Simulation summary

[r2SCAN+rVV10] rock-salt MgO with 2 Be for Mg in 16 formula units, one quasi-random cell, (001) film clamped to the lattice of VN, space group P1, pseudocubic axes a ≤ b (remark: this method missed its lab check; r2SCAN+rVV10 missed a lab check of how strain shifts anatase's soft mode): soft-mode frequency ωs in the b direction = 407 cm-1, ratio of the soft-mode dielectric strength to the ionic permittivity along a = 0.15, soft-mode fraction of the ionic dielectric tensor component ε_ion,bb = 0.25, soft-mode fraction of the ionic dielectric constant along c = 0.16